First-principles data

r2SCAN meta-GGA predicts that Co3ScO6 [C2/m] has a net magnetization of 0.0 μB/atom.

HSE06 hybrid DFT gives SnAs2S [P21/m] a calculated band-gap energy of 0.5 eV.

r2SCAN meta-GGA gives MgScAlO4 [R3m] an ε_s of 12.

r2SCAN, an upper bound predicts that LiUSiO5 [Pnma] has an energy gain from the polar distortion of 0.0 meV atom⁻¹ and a polarization switching barrier of 0.0 meV atom⁻¹.

r2SCAN meta-GGA gives Ca2YCd2 [P4/mbm] a net magnetization of 0.2 μB/atom.

DFT (PBEsol) predicts that CuMo3Te4 [P-1] (compare: mixture) has a volume V from the PBE functional revised for solids (PBEsol) of 22.38 Å³ per atom and an E_f (PBEsol) of -0.161 eV per atom.

r2SCAN+rVV10 gives rock-salt PbPo a shear modulus G of 25 GPa and a Young's modulus of 63 GPa.

PBEsol, quasi-harmonic to first order predicts that K2LaClF4 [P4/mmm] has an average linear thermal expansion coefficient at room temperature (PBEsol) of 32.4 ppm/°C and an average Grüneisen parameter at room temperature (PBEsol) of 1.63.